Simulation summary

- Na2 Rb2 Se1 Te1 in P4mm, #99: TASK (remark: doubtful) hole eff. mass (directional harmonic avg.) 1.396 m_0
- Ag1 I4 Sc1 in I-4, #82, at a pressure of 3 GPa: r2SCAN lowest zone-center optical phonon frequency (negative if imaginary) 35.13 cm^-1, average electronic part of the relative permittivity 4.862, n$_{avg}$ (long-wavelength limit, mean over directions) 2.205, refractive index difference n$_{e}$ − n$_{o}$ -0.012
- Cd1 Cu1 Mg1 in P4/nmm, #129: PBEsol density of states within about 0.2 eV of the Fermi energy 0.248 states/eV per atom, polarization-averaged intraband plasma energy 7.705 eV, in-plane Drude plasma frequency 7.742 eV, ħω_p,c 7.630 eV, product of resistivity and electron mean free path, averaged over directions 10.36 10⁻¹⁶ Ω m², product of resistivity and electron mean free path in the ab plane 10.17 10⁻¹⁶ Ω m²
- Cu1 N1 Sr2 Zn1 in P4/mmm, #123: MACE-MPA-0 (machine-learned potential) elastic constant C$_{44}$ 21.09 GPa, Poisson's ratio (Voigt–Reuss–Hill average) 0.265, longitudinal acoustic velocity (polycrystalline average) 3.962 km s⁻¹, transverse wave speed c$_{T}$ in a polycrystalline solid 2.241 km s⁻¹, θ$_{D}$^el 263.1 K